First-principles data

[HSE06] monoclinic hafnia, F–F defect pair (F_O–F_i), charge -1, spin 1/2, on the O site with 3 Hf at a mean 2.08 Å, about C1 symmetry, nucleus: Hf with 7 O at 2.07 to 2.30 Å, 3.27 Å from the atom with the most spin: ∫(ρ↑ − ρ↓) dV over the atom's Voronoi cell = 0.180 electrons, l = 0 projected spin population in the atom's PAW sphere = 0.001 electrons, p-projected spin magnetization within the atom's PAW sphere = 0.002 electrons, d contribution to the site's PAW-sphere spin magnetisation = 0.153 electrons
[HSE06] 4H-silicon carbide (P63mc), F–O defect pair (F_C–O_i), 4H polytype, charge 0, spin 1/2, on the quasi-cubic site of C, about Cs symmetry, nucleus: Si with 1 F at 1.77 Å and 3 C at 1.84 to 1.85 Å, with the most spin, mean of 2 alike (remark: probably depends on the cell's size): ∫(ρ↑ − ρ↓) dV over the atom's Voronoi cell = 0.142 electrons, l = 0 projected spin population in the atom's PAW sphere = 0.006 electrons, p-projected spin magnetization within the atom's PAW sphere = 0.059 electrons, d contribution to the site's PAW-sphere spin magnetisation = 0.004 electrons
[r2SCAN on HSE06 geometries] β-Si3N4 (P63/m), C on N's site next to C on Si's site, charge +2, spin 1/2, on the N site with 3 Si at a mean 1.73 Å, about Cs symmetry, nucleus: Si with 3 N at 1.73 to 1.77 Å and 1 C at 1.95 Å, 1.95 Å from the atom with the most spin: ∫(ρ↑ − ρ↓) dV over the atom's Voronoi cell = -0.016 electrons
[r2SCAN on HSE06 geometries] diamond cubic Si (Fd-3m), Ge on Si's site next to interstitial H, charge 0, spin 1/2, about C3v symmetry, nucleus: Si with 4 Si at 2.34 to 2.36 Å, 5.66 Å from the atom with the most spin, mean of 3 alike (remark: this charge is never the stable one; probably depends on the cell's size): ∫(ρ↑ − ρ↓) dV over the atom's Voronoi cell = 0.014 electrons
[HSE06] α-quartz SiO2 (P3221), P on Si's site next to interstitial O, charge 0, spin 1/2, about C2 symmetry, nucleus: Si with 4 O at 1.61 Å, 3.39 Å from the atom with the most spin: ∫(ρ↑ − ρ↓) dV over the atom's Voronoi cell = 0.000 electrons